Relaxed structures from a DFT study of SiH3CH3 adsorbed on Si-terminated MnP-type RhSi(011) (axes b < a < c) precovered with 20.2 Rh per nm²

They can include metastable forms and reference structures, such as a clean host or a free molecule. Learned potentials proposed many of the starting structures, and made any amorphous part.

A slab (CH6Rh80Si49), relaxed in rev-vdW-DF2 with the first 48 atoms held:
136
Lattice="13.2151 0 0 -5.5688 11.9845 0 0 0 27.5" pbc="T T F"
Si 12.645 1.027 6
Si 5.431 1.414 6
Si 7.949 4.023 6
Si 0.735 4.41 6
Si 3.253 7.019 6
Si 9.255 7.406 6
Si -1.443 10.016 6
Si 4.559 10.403 6
Rh 10.353 0.718 6.726
Rh 1.421 2.201 6.726
Rh 5.657 3.714 6.726
Rh 9.94 5.197 6.726
Rh 0.961 6.71 6.726
Rh 5.244 8.194 6.726
Rh -3.735 9.707 6.726
Rh 0.548 11.19 6.726
Rh 3.475 0.243 6.992
Rh 7.711 1.756 6.992
Rh -1.221 3.239 6.992
Rh 3.015 4.752 6.992
Rh 7.298 6.235 6.992
Rh -1.681 7.748 6.992
Rh 2.602 9.231 6.992
Rh 6.838 10.744 6.992
Si 3.701 2.543 7.718
Si 9.702 2.93 7.718
Si -0.995 5.539 7.718
Si 5.006 5.926 7.718
Si 7.524 8.535 7.718
Si 0.31 8.922 7.718
Si 2.828 11.531 7.718
Si -4.386 11.918 7.718
Si 0.161 2.173 8.795
Si 6.162 2.559 8.795
Si 8.68 5.169 8.795
Si 1.466 5.556 8.795
Si 3.984 8.165 8.795
Si -3.23 8.552 8.795
Si -0.712 11.161 8.795
Si 5.289 11.548 8.795
Rh 6.848 0.35 9.521
Rh 11.084 1.863 9.521
Rh 2.152 3.346 9.521
Rh 6.388 4.859 9.521
Rh -2.544 6.343 9.521
Rh 1.692 7.856 9.521
Rh 5.975 9.339 9.521
Rh -3.004 10.852 9.521
Rh 4.232 1.407 9.768
Rh 8.451 2.929 9.772
Rh -0.468 4.403 9.771
Rh 3.753 5.928 9.769
Rh 8.052 7.4 9.769
Rh -0.939 8.921 9.772
Rh 3.356 10.397 9.773
Rh 7.577 11.918 9.771
Si 9.093 0.737 10.549
Si 1.965 1.073 10.536
Si 4.394 3.739 10.535
Si -0.296 6.727 10.547
Si 5.791 7.061 10.545
Si 8.22 9.726 10.547
Si 10.491 4.062 10.551
Si 1.097 10.052 10.551
Si 5.61 0.325 11.568
Si 11.596 0.733 11.565
Si 0.905 3.337 11.578
Si 6.903 3.727 11.56
Si 9.427 6.327 11.56
Si 2.203 6.729 11.566
Si 4.734 9.329 11.565
Si -2.491 9.71 11.559
Rh 3.316 0.056 12.271
Rh 7.612 1.528 12.295
Rh -1.381 3.061 12.299
Rh 2.917 4.524 12.293
Rh 7.138 6.058 12.283
Rh -1.773 7.524 12.287
Rh 2.448 9.059 12.297
Rh 6.747 10.53 12.291
Rh 4.942 2.486 12.427
Rh 0.625 1.039 12.458
Rh 9.138 4.024 12.456
Rh 0.25 5.497 12.458
Rh 4.439 7.023 12.453
Rh 8.758 8.484 12.452
Rh -0.248 10.021 12.468
Rh 4.06 11.488 12.462
Si 2.92 2.041 13.661
Si 9.548 2.013 13.748
Si -1.745 5.035 13.748
Si 6.761 8.007 13.742
Si 2.035 11.044 13.736
Si 4.854 5.02 13.752
Si 0.148 8.001 13.755
Si -4.525 11.018 13.75
Rh 11.491 0.791 13.949
Rh 6.779 3.789 13.941
Rh 9.527 6.246 13.939
Rh 4.835 9.25 13.947
Rh -2.601 9.778 13.938
Rh 5.645 0.28 13.972
Rh 1.01 3.238 13.987
Rh 2.092 6.784 13.951
Rh 3.255 0.208 15.104
Rh 7.651 1.642 15.147
Rh 2.989 4.621 15.148
Rh 2.499 9.156 15.134
Rh 6.801 10.621 15.141
Rh 0.546 0.849 15.24
Rh 4.719 2.422 15.168
Rh -1.337 3.156 15.155
Rh 9.033 3.854 15.234
Rh 7.208 6.144 15.159
Rh 4.363 6.853 15.229
Rh -1.738 7.638 15.17
Rh 8.642 8.318 15.23
Rh -0.353 9.847 15.241
Rh 3.933 11.324 15.229
Rh 0.112 5.325 15.258
Rh 10.096 1.623 16.125
Rh -2.373 5.378 16.132
Rh 0.724 7.627 16.124
Rh 6.172 8.374 16.127
Rh -3.98 10.583 16.146
Rh 1.464 11.366 16.117
Rh 5.43 4.638 16.155
Rh 2.279 2.433 16.357
H 0.919 3.317 17.151
H 2.871 1.653 17.755
H -0.213 0.612 18.37
Si 1.472 2.428 18.441
C 0.233 1.236 19.157
H 1.996 3.345 19.495
H -0.565 1.794 19.672
H 0.72 0.583 19.899

A slab (CH6Rh80Si49), relaxed in rev-vdW-DF2 with the first 48 atoms held:
136
Lattice="13.2151 0 0 -5.5688 11.9845 0 0 0 27.5" pbc="T T F"
Si 12.645 1.027 6
Si 5.431 1.414 6
Si 7.949 4.023 6
Si 0.735 4.41 6
Si 3.253 7.019 6
Si 9.255 7.406 6
Si -1.443 10.016 6
Si 4.559 10.403 6
Rh 10.353 0.718 6.726
Rh 1.421 2.201 6.726
Rh 5.657 3.714 6.726
Rh 9.94 5.197 6.726
Rh 0.961 6.71 6.726
Rh 5.244 8.194 6.726
Rh -3.735 9.707 6.726
Rh 0.548 11.19 6.726
Rh 3.475 0.243 6.992
Rh 7.711 1.756 6.992
Rh -1.221 3.239 6.992
Rh 3.015 4.752 6.992
Rh 7.298 6.235 6.992
Rh -1.681 7.748 6.992
Rh 2.602 9.231 6.992
Rh 6.838 10.744 6.992
Si 3.701 2.543 7.718
Si 9.702 2.93 7.718
Si -0.995 5.539 7.718
Si 5.006 5.926 7.718
Si 7.524 8.535 7.718
Si 0.31 8.922 7.718
Si 2.828 11.531 7.718
Si -4.386 11.918 7.718
Si 0.161 2.173 8.795
Si 6.162 2.559 8.795
Si 8.68 5.169 8.795
Si 1.466 5.556 8.795
Si 3.984 8.165 8.795
Si -3.23 8.552 8.795
Si -0.712 11.161 8.795
Si 5.289 11.548 8.795
Rh 6.848 0.35 9.521
Rh 11.084 1.863 9.521
Rh 2.152 3.346 9.521
Rh 6.388 4.859 9.521
Rh -2.544 6.343 9.521
Rh 1.692 7.856 9.521
Rh 5.975 9.339 9.521
Rh -3.004 10.852 9.521
Rh 4.231 1.407 9.768
Rh 8.451 2.929 9.772
Rh -0.468 4.403 9.771
Rh 3.753 5.928 9.769
Rh 8.052 7.4 9.769
Rh -0.94 8.921 9.772
Rh 3.356 10.397 9.773
Rh 7.577 11.918 9.771
Si 9.093 0.737 10.549
Si 1.965 1.073 10.536
Si 4.394 3.739 10.535
Si -0.296 6.727 10.547
Si 5.791 7.061 10.545
Si 8.22 9.726 10.547
Si 10.491 4.062 10.551
Si 1.097 10.052 10.551
Si 5.61 0.325 11.568
Si 11.596 0.733 11.565
Si 0.905 3.337 11.578
Si 6.903 3.727 11.56
Si 9.427 6.327 11.56
Si 2.203 6.729 11.566
Si 4.734 9.329 11.565
Si -2.491 9.71 11.559
Rh 3.316 0.056 12.271
Rh 7.612 1.528 12.295
Rh -1.381 3.061 12.299
Rh 2.917 4.524 12.293
Rh 7.138 6.058 12.282
Rh -1.773 7.524 12.287
Rh 2.448 9.059 12.297
Rh 6.747 10.53 12.291
Rh 4.942 2.486 12.426
Rh 0.625 1.039 12.458
Rh 9.138 4.024 12.457
Rh 0.25 5.497 12.458
Rh 4.439 7.023 12.453
Rh 8.758 8.484 12.452
Rh -0.248 10.022 12.468
Rh 4.06 11.488 12.462
Si 2.921 2.042 13.66
Si 9.548 2.013 13.748
Si -1.745 5.034 13.749
Si 6.761 8.007 13.742
Si 2.035 11.043 13.736
Si 4.854 5.021 13.752
Si 0.148 8.002 13.755
Si -4.525 11.018 13.75
Rh 11.491 0.791 13.949
Rh 6.779 3.789 13.941
Rh 9.528 6.246 13.939
Rh 4.835 9.25 13.947
Rh -2.601 9.778 13.938
Rh 5.645 0.28 13.972
Rh 1.01 3.238 13.987
Rh 2.092 6.783 13.951
Rh 3.254 0.209 15.103
Rh 7.65 1.643 15.147
Rh 2.99 4.621 15.148
Rh 2.499 9.156 15.135
Rh 6.801 10.621 15.141
Rh 0.545 0.849 15.24
Rh 4.719 2.422 15.168
Rh -1.337 3.156 15.155
Rh 9.032 3.855 15.234
Rh 7.208 6.144 15.159
Rh 4.363 6.853 15.229
Rh -1.737 7.638 15.169
Rh 8.642 8.318 15.23
Rh -0.353 9.847 15.241
Rh 3.932 11.324 15.229
Rh 0.112 5.325 15.259
Rh 10.095 1.623 16.125
Rh -2.373 5.378 16.132
Rh 0.724 7.627 16.124
Rh 6.172 8.374 16.127
Rh -3.98 10.584 16.145
Rh 1.464 11.366 16.117
Rh 5.431 4.637 16.155
Rh 2.278 2.434 16.355
H 0.922 3.329 17.144
H 2.868 1.661 17.76
H -0.225 0.63 18.366
Si 1.467 2.439 18.439
C 0.224 1.251 19.154
H 1.99 3.359 19.49
H -0.572 1.811 19.67
H 0.708 0.595 19.894
